When an O atom (bonded to 1 In, 1 Ga and 1 Zn; 2.90 Å from the defect) at interstitial H (charge -1; as H on metal; nearest metals In at 1.8 Å, In at 2.0 Å, In at 3.3 Å, Zn at 3.4 Å and Ga at 3.4 Å) in amorphous InGaZnO4 of low density (5.53 g/cm³) is calculated with HSE06 on r2SCAN geometries (remark: such values missed their lab check; a learned potential made the glass; usually not the lowest form at this charge; the sign means little, as η is near 1), the oxygen-17 quadrupolar coupling C_Q is -2.90 MHz.